Computed values

Compound & Space group & Theory & Energy of formation [eV/atom] \\
\hline
CaAlAsO & P6$_3$mc & SevenNet-0 (machine-learned potential) & -1.81 \\